* α-cristobalite SiO2(101) with a single-silanol density of 4.9 × 10^14 cm⁻², etch step (*CH2)(*O)2SiF + H2O(g) → (*O)2SiF(OH) + *CH3 (H2O breaking the Si-C back bond; CH2 in place of one of the site's O neighbours), lateral cell area of 1.63 nm²: r2SCAN+rVV10 (remark: this method missed its lab check on barriers) activation energy from the adsorbed state 2.41 eV, energy of the transition state relative to the isolated reactants 1.81 eV, energy barrier for the back reaction 1.94 eV
* IrAl [Pm-3m], free-standing 1.06 nm thick (110) film, 5 atomic layers, with 7.9 Cl atoms/nm² adsorbed in an ordered layer on the top face: RPBE on rescaled r2SCAN geometries (remark: this method missed its lab check on elements' work functions) average work function of the top and bottom surfaces 5.00 eV
* splitting of Si(CH3)3(OH)* into co-products Si(CH3)2(OH)* and CH3* on the (110) face of molybdenum: harmonic transition-state theory on RPBE//rev-vdW-DF2 (remark: the saddle is mainly another motion than the bond's breaking) log₁₀ of the forward rate constant kf (s⁻¹) at 200 °C -0.7, log₁₀ of the forward rate constant kf (s⁻¹) at 300 °C 1.3, log₁₀ of the forward rate constant kf (s⁻¹) at 400 °C 2.7, base-10 logarithm of the per-site reverse rate constant in s⁻¹ at 300 °C and unit coverages -1.0, log10 of the reaction probability per incident gas molecule at 300 °C -14.6
* amorphous HfO2 with 6.7×10¹⁴ OH/cm², reaction O-H* + HfCp(NMe2)3 → O-Hf(C5H5)(NMe2)2* + HNMe2 (HfCp(NMe2)3 = (cyclopentadienyl)tris(dimethylamido)hafnium) at a full inhibitor layer of methanesulfonic acid (bound by MeSO3H + OH* → CH3SO3* + H2O; 4.2 per nm²), less one molecule per cell,, lateral cell area: 1.19 nm²: ωB97M-V//r2SCAN+rVV10 (remark: not checked against measurements; a spectator ligand has slipped on or left its metal; an unconfirmed saddle; one patch of a glass that a learned potential made; the reference layer relaxed to a lower form) apparent barrier (transition state vs. separated reactants) 0.59 eV, activation barrier from the adsorbed state 1.63 eV, ETS(inhibited) − ETS(uninhibited), each at its best site 2.40 eV
* a 5-layer stack of BN in Ab Ca Ab Ca Ac stacking, sites lettered from the bottom, anions in capitals: optB86b-vdW (remark: not checked against measurements) in-plane lattice parameter a constrained to the monolayer value 2.510 Å, interlayer binding energy per unit area per interface 25.51 meV/Å^2, change in electrostatic potential from the bottom vacuum to the top vacuum -143.3 mV, out-of-plane 2D polarisation (positive upwards) -1.269 pC/m
* freestanding ZrO2 membrane with (011) faces and 8 cation layers, derived from the monoclinic P21/c polymorph, pristine surfaces, ε_biaxial = -3%: PBEsol on r2SCAN+rVV10 geometries (remark: not checked against measurements) surface energy (mean of both faces, relative to the equally strained crystal) 1.46 J/m2, energy difference ΔE relative to the undeformed monoclinic (P21/c) bulk crystal 460.9 meV per cation, bulk energy change from the unstrained monoclinic (P21/c) phase to the parent crystal at the slab's strain 54.1 meV per cation, absolute vacuum-level difference between the two surfaces 0.00 eV
* bare amorphous InGaZnO4, C atom (in C2H5S; bonded to 2 H, C and S) of reacted EtSH (split into C2H5S (on Zn) and H (on O)), coverage 0.86 per nm²: r2SCAN ΔSCF on r2SCAN+rVV10 geometries (remark: its lab check passed, but had no case like this; one small patch, and a learned potential made the glass; other products may be lower) C 1s core-level binding energy (CLBE, from the surface's pre-adsorption vacuum level, aligned to one measured peak) 291.10 eV
* Pt [Fm-3m], interstitial O, most stable site, O next to 4 Pt, O taken from H2O with release of H2: RPBE on rescaled r2SCAN geometries (remark: the same calculation in r2SCAN missed its lab check on heats of solution; run without spin, though r2SCAN would give the crystal moments) solution energy without ZPE correction 4.15 eV, heat of solution with the ZPE correction calculated in r2SCAN 3.96 eV
* β-Si3N4(0001) (6.0 NH2/nm², 6.0 NH/nm²) after uptake of 0.7 HCl/nm², lateral cell area of 1.50 nm²: rev-vdW-DF2//r2SCAN+rVV10 ΔE_vac vs. the unmodified surface (referenced to the potential deep in the slab) 0.82 eV
* dissociative electron attachment to gas-phase CrO2 yielding O⁻ and CrO: PBE0-D3(BJ)//ωB97X-D3(BJ) (remark: not checked against measurements; the double hybrid and the other functionals disagree) thermochemical reaction threshold ΔE(0 K) 3.57 eV
* amorphous SiBCN with 8% H (modelled as Si28B24N54C8H10), reaction Si-C + H2O → Si-OH + H-C of one molecule with one Si-C bond, at one 1.81 Å bond picked as typical, with the attacked Si bonded to 2 N and 2 C, and the leaving C to 2 B and 2 Si at angles of 81°, 104° and 132° to the bond: PBE0-D3(BJ) on r2SCAN+rVV10 geometries (remark: the glass is a bond-switching model; this glass's gap and easiest reactions may be those of defects) calculated band gap Eg at Γ of the pristine host (no molecule present) 4.30 eV, calculated band gap Eg of the simulation cell (Γ point, pre-reactive complex) 4.28 eV
* zinc-blende BP, zirconium incorporated on the boron sublattice, Δμi = 0 for all elements, relative to the elemental phases: r2SCAN with HSE06 band edges (remark: not converged with the cell's size; not checked against measurements) defect formation energy at mid-gap 4.62 eV, most stable charge state with the Fermi level at midgap 1 e
* AlMe2(OiPr) adsorbed on 4H-SiC(0001), with one OH on each top Si atom, undissociated, 1.02 molecules/nm²: ωB97M-V//r2SCAN+rVV10 (remark: not checked against measurements; an idealized termination; counts from the monomer, though the vapour can be largely dimers) E_ads (negative for stable adsorption) -1.40 eV
* silicon (100) surface in the 2×1 reconstruction with one hydrogen atom bonded to each dimer atom, Cl atom (bonded to Ga; one of 3 alike) of intact adsorbed GaCl3, adsorbed at an areal density of 0.85/nm²: PBEsol ΔSCF on r2SCAN+rVV10 geometries (remark: its lab check passed, but had no case like this; at best metastable, as a reacted form is lower) Cl 2p3/2 core-level binding energy (CLBE, from the surface's pre-adsorption vacuum level, aligned to one measured peak) 203.78 eV
* HfCl4 adsorbed on hydroxylated β-Ga2O3(010) with 5.8 terminal OH and 5.8 bridging OH per nm², undissociated, 0.73 molecules/nm²: ωB97M-V//r2SCAN+rVV10 (remark: not checked against measurements) E_ads (negative for stable adsorption) -2.63 eV
* indium zinc oxide (amorphous, 1 In per 3 Zn), O atom (bonded to 1 In and 3 Zn; 2.92 Å from the defect) at an O vacancy holding one H (charge +1; as H on metal; the missing O was bonded to 3 In and 1 Zn; nearest metals Zn at 2.0 Å, In at 2.1 Å, In at 2.2 Å, In at 2.7 Å and Zn at 2.8 Å): LAK on r2SCAN geometries (remark: such values missed their lab check; a learned potential made the glass) ¹⁷O NMR quadrupolar coupling parameter C_Q 3.05 MHz
* interstitial C at the coincidence interface of NiAl(110) with O-terminated α-quartz SiO2(0001), most stable interstitial site, one solute atom per 1.74 nm², matched at 15:8 surface cells, rotated by 30°, SiO2 strained by 2.9% and 0.8%: r2SCAN (remark: not checked against measurements; an idealized interface, with no sites tried inside the SiO2; the partner has distorted) segregation energy referenced to an interstitial site in bulk NiAl (negative values favor segregation) -2.41 eV
* amorphous mixed oxide of indium, gallium and zinc in the atomic proportions 3:1:1, In atom (bonded to 6 O; 3.06 Å from the defect) at an O vacancy holding one H (charge -1; as H on metal; the missing O was bonded to 3 In; nearest metals In at 1.8 Å, In at 2.0 Å, In at 2.5 Å, Zn at 2.6 Å and In at 3.6 Å): LAK on r2SCAN geometries (remark: such values missed their lab check, which had only other elements; a learned potential made the glass; metals trap two of the electrons, and in HSE06 such forms are almost never as stable as charge +1) C_Q(¹¹⁵In) 79 MHz
* hydroxylated wurtzite ZnO(0001), with 5.6 bridging OH per nm², O atom (in C5H7O2; bonded to C, and to Zn of the surface; one of 2 alike) of reacted acetylacetone (enol) (split into C5H7O2 (on Zn) and H (on O)), coverage 0.92 per nm²: r2SCAN ΔSCF on r2SCAN+rVV10 geometries (remark: not checked against measurements; the slab has an unscreened polarization field; other products may be lower) O 1s binding energy minus that of O bonded to C in gaseous acetylacetone -2.25 eV, initial-state part of the O 1s shift (relative to O bonded to C in gaseous Hacac) -0.84 eV, final-state (screening) part of the O 1s shift (relative to O bonded to C in gaseous Hacac) -1.41 eV
* amorphous In-Ga-Zn oxide (In:Ga:Zn = 1:3:2), O atom (bonded to 2 Ga and 1 Zn; 2.61 Å from the defect) at an O vacancy (charge 0; the missing O was bonded to 2 In and 1 Ga; nearest metals Ga at 1.6 Å, In at 1.7 Å, In at 2.2 Å, Zn at 2.7 Å and Ga at 2.7 Å): HSE06 on r2SCAN geometries (remark: such values missed their lab check; a learned potential made the glass) ¹⁷O NMR quadrupolar coupling parameter C_Q 4.58 MHz
* one Ti atom on an unsupported 1H-MoS2 monolayer in which a single Mo is replaced with Nb: r2SCAN+rVV10 (remark: not checked against measurements; assumes that the spin changes freely) energy barrier for passing through the monolayer from the landing site 3.40 eV
* bulk SiGe (F-43m) in which P substitutes for 6.25% of the Si (N_P = 1.5×10²¹ cm⁻³), ordered-alloy model without spin-orbit coupling, periodic arrangement of neutral dopant atoms, undoped bulk r2SCAN cell dimensions: r2SCAN (remark: not checked against measurements; the sampled k-points may miss some valleys) penetration of the Fermi level into the conduction band 0.336 eV
* gaseous OsH⁻, triplet, anion of: osmium monohydride: r2SCAN-D4//ωB97X-D3(BJ) (remark: a ground state's spin is unsure) electronic energy of the quintet relative to the triplet 0.14 eV
* AlN2Ti [I41/amd, no. 141], silicon interstitial, chemically ordered alloy: optB86b-vdW on r2SCAN geometries (remark: not checked against measurements; a lower, disordered structure isn't counted) solution energy of Si relative to bulk Si 8.91 eV